With r²SCAN+rVV10, we obtain for rhombohedral SnKSb (space group No. 166) a net magnetic moment μ of 0.0 μB per atom. Calculations on cubic Pb3TlSr4 (space group No. 229) with DFT-r2SCAN yield a ρ_calc of 7.08 g/cm^3, an energy above the convex hull of competing phases of 64 meV/atom, a cohesive energy of the solid of 2.84 eV atom⁻¹ and a density of states at the Fermi level of 0.62 per eV per atom. With Boltzmann equation in r²SCAN+rVV10, we obtain for tetragonal Ga2BeGeP4 (space group No. 121) (temperature: 300) a direction-averaged lattice thermal conductivity κL at 300 K from dispersion-corrected r2SCAN of 49.8 W/mK, a minimum over directions of the lattice thermal conductivity κl at 300 K from r2SCAN Boltzmann transport of 47.38 W/mK, an anisotropy factor κ_lat(max)/κ_lat(min) at T = 300 K from the BTE with the r2SCAN meta-GGA of 1.08, a mean relative phonon linewidth at 300 K (BTE, r2SCAN) of 0.31 % and an off-diagonal share of the lattice thermal conductivity at 300 K from r2SCAN Boltzmann transport of 0.14 %. Calculations on Cd5Zn22O27 (space group Imm2) with PBE0 yield a ρ_calc of 5.92 g/cm^3 and an energy above the convex hull of competing phases of 29 meV/atom.